DFT results

At the r2SCAN+rVV10 level, MoCl5 adsorbed on Co(0001), with a full layer of H in fcc hollows (0.84 nm² cell) (remark: a structure isn't fully relaxed; the adsorbed molecule has a nearly broken bond) shows a shortest distance from the molecule's Cl to the surface's Co of 2.46 Å, an elongation of the molecule's most stretched Mo-Cl bond on adsorption of 21 % and a net Bader charge of the adsorbed molecule of -0.62 e.
According to transition-state theory on r2SCAN+rVV10, the reaction O-H* + HfCp(NMe2)3 → O-Hf(NMe2)3* + CpH (HfCp(NMe2)3 = (cyclopentadienyl)tris(dimethylamido)hafnium) on hydroxylated (0001) surface of hexagonal La2O3 with 10.0 OH groups per nm² (1.20 nm² cell, gas at 10 Pa) (remark: this method missed its lab check on sticking probabilities; a lower path may exist; includes a rearrangement of the surface; other bonds change too; the slab has a lower form; the surface has many forms, and lower ones may exist; with estimated vibrations) has a log10 of the prefactor of the reaction from the adsorbed state in s⁻¹ (250 °C) of 13.5 and a log10 of the rate constant of the reaction from the adsorbed state in s⁻¹ (250 °C) of 6.6.
According to transition-state theory on r2SCAN+rVV10, the reaction [C12H28NSi]* + Ru(EtCp)2 → EtCp* + [C12H28NSi]Ru(EtCp)* (Ru(EtCp)2 = bis(ethylcyclopentadienyl)ruthenium) at a full inhibitor layer of (dimethylamino)dimethyl(octyl)silane (bound by SiMe2(nOct)(NMe2) → SiC12H28N* + ½ H2; 1.9 per nm²), less one molecule per cell, on pristine Ru(0001) (1.57 nm² cell, gas at 10 Pa) (remark: not checked against measurements; a structure isn't fully relaxed; from a constrained structure, not a true saddle; the reference layer relaxed to a lower form; with estimated vibrations) has a log10 of the prefactor of the reaction from the adsorbed state in s⁻¹ (250 °C) of 12.8 and a log10 of the rate constant of the reaction from the adsorbed state in s⁻¹ (250 °C) of -26.5.
According to HSE06-D3(BJ)//r2SCAN+rVV10, the reaction MoCl5 → MoCl4* + Cl* at a full inhibitor layer of ethanol (bound by EtOH + OH* → C2H5O* + H2O; 3.4 per nm²) on amorphous WO3 with 4.1 OH per nm² (a model of tungsten's native oxide) (1.46 nm² cell) (remark: not checked against measurements; one patch of a glass that a learned potential made) has a transition-state energy (relative to the separated reactants) of -1.05 eV, an activation barrier (from the adsorbed state) of 0.06 eV, a shift of the transition-state energy by the inhibitor (inhibited less uninhibited surface, each at its best site) of -0.10 eV and a reaction energy (from the separated reactants to the adsorbed products) of -1.33 eV.
According to transition-state theory on rev-vdW-DF2//r2SCAN+rVV10, (cyclopentadienyl)indium adsorbed on a full inhibitor layer of (dimethylamino)trimethylsilane (bound by SiMe3(NMe2) + H* → SiC3H9* + C2H7N; 2.5 per nm²) on amorphous HfO2 with 6.7 OH per nm² (1.19 nm² cell, gas at 10 Pa) (remark: not checked against measurements; one patch of a glass that a learned potential made; with estimated vibrations) has a log10 of the equilibrium fractional coverage by the intact molecule, ignoring reactions (250 °C) of -7.8.
At the rev-vdW-DF2//r2SCAN+rVV10 level, the reaction [C4H9S]* + HfCl4 → Cl* + [C4H9S]HfCl3 at a full inhibitor layer of butanethiol (bound by BuSH → C4H9S* + H*; 3.6 per nm²), less one molecule per cell, on unpassivated (111)-oriented CoSi2 with a terminal Si-Co-Si trilayer (1.10 nm² cell) (remark: not checked against measurements) shows a transition-state energy (relative to the separated reactants) of -0.14 eV, an activation barrier (from the adsorbed state) of 0.43 eV, a reaction energy (from the separated reactants to the adsorbed products) of -0.21 eV and a reaction energy (from the separated reactants to the separated products) of 1.12 eV.
At the transition-state theory on optB88-vdW//r2SCAN+rVV10 level, methoxo(methyl)bis(methylcyclopentadienyl)hafnium adsorbed on amorphous InGaZnO4 with 6.9 OH per nm² (1.16 nm² cell, gas at 10 Pa) (remark: not checked against measurements; one patch of a glass that a learned potential made; the slab has a lower form) shows a log10 of the equilibrium fractional coverage by the intact molecule, ignoring reactions (250 °C) of -2.7.
At the transition-state theory on optB88-vdW//r2SCAN+rVV10 level, the reaction Ru(EtCp)2 → Ru(EtCp)* + EtCp* (Ru(EtCp)2 = bis(ethylcyclopentadienyl)ruthenium) at a full inhibitor layer of butanethiol (bound by BuSH → C4H9S* + ½ H2; 6.1 per nm²), less one molecule per cell, on pristine W(110) (1.48 nm² cell, gas at 10 Pa) (remark: not checked against measurements; a structure isn't fully relaxed; from a constrained structure, not a true saddle; the reference layer relaxed to a lower form; with estimated vibrations) shows a log10 of the rate constant of the reaction from the adsorbed state in s⁻¹ (250 °C) of -35.3.